DFT results

BEEF-vdW, on RPBE's structures gives the (001) facet of platinum gallium aluminum germanide Pt₄GaAlGe₂ (No. 6) (slab: large) an E_ads of CO (BEEF-vdW) of -0.76 eV.